First-principles data

HSE06 run on Zr₂CoNiBi₂ (P-4m2, No. 115) finished: ΔHf = -0.42 eV/atom
GGA-PBEsol run on 1T-PdSe2 (P-3m1), +2% uniaxial strain along [1-100], other dimensions held finished: electronic density of states near the Fermi level (within about 0.2 eV) = 0.407 states/eV per atom, average electron speed at the Fermi level = 5.654 10⁵ m/s, strain energy = 2.868 meV atom⁻¹, axial stress under uniaxial loading (tensile positive) = 2.820 GPa
AK13 run on Cs₂Pb₂STe₂ (C2/m, No. 12) (remark: doubtful) finished: conduction-band effective mass = 1.79 mₑ
GGA-PBEsol run on NiPtAgCuGa₄ (Pmm2, No. 25) finished: electronic density of states near the Fermi level (within about 0.2 eV) = 0.351 states/eV per atom
GGA-PBEsol run on IrNi2Si6 (I4/mmm) finished: electronic density of states near the Fermi level (within about 0.2 eV) = 0.169 states/eV per atom
r²SCAN run on BaSeCl (C2/m, No. 12), at the lattice parameters of BaSCl finished: mean NN distance = 2.831 Å, average distance from the Se site to its first coordination shell = 2.399 Å
r²SCAN run on Pb₃ZnSTe₃ (R3m, No. 160) finished: calculated density = 5.976 g cm⁻³, mean NN distance = 2.839 Å, unit-cell parameter a = 4.352 Å, c = 55.99 Å, avg. NN distance at the Pb site (4 neighbors) = 3.089 Å
LDA run on rhenium(VI) fluoride (R-3, No. 148), pressure: 4 GPa finished: electronic density of states near the Fermi level (within about 0.2 eV) = 0.933 states/eV per atom, spin polarization near EF = 94.64 %, largest on-site spin moment = 0.683 Bohr magnetons
HSE06 run on La₃NdTe₄Cl₄ (P-1, No. 2) finished: net magnetization = 0.25 Bohr magnetons per atom
r²SCAN run on Hg₅ZnS₂Te₄ (P3m1, No. 156), +2% strain along [1-100], no Poisson relaxation finished: strain energy = 2.426 meV atom⁻¹, axial stress under uniaxial loading (tensile positive) = 1.298 GPa
r²SCAN run on BaSrIrO₄ (I4mm, No. 107) finished: spin polarization near EF = -41.82 %, largest on-site spin moment = 0.622 Bohr magnetons, relative energy E_rel (reference: Cmcm ordering) = -11.64 meV atom⁻¹
r2SCAN+D3(BJ) run on HfTa₂Pt₂S₁₀ (C2/m, No. 12), pressure: 3 GPa finished: volume per atom = 18.8 Å³ per atom
r2SCAN+D3(BJ) run on Nb₂WMoSe₈ (Pmm2, No. 25) finished: volume per atom = 21.3 Å³ per atom
MS0 run on open-framework elemental silicon (Si24), -0.8% [001] uniaxial strain finished: hole conductivity effective mass (directional harmonic mean) = 0.342 mₑ, strain energy = 0.656 meV atom⁻¹, axial stress under uniaxial loading (tensile positive) = -1.197 GPa [expt.: unstrained Si (phase not stated): hole mass 0.16 m_e (lowest hole mass)]
GGA-PBEsol run on CdMnSSe (Pmm2, No. 25) finished: bulk elastic modulus = 56 GPa
HISS+SOC run on NbRu₃ (P6₃/mmc, No. 194) finished: calculated band gap = 0.00 eV [expt.: NbRu3 (phase not stated): band gap 0 eV (a metal, no gap)]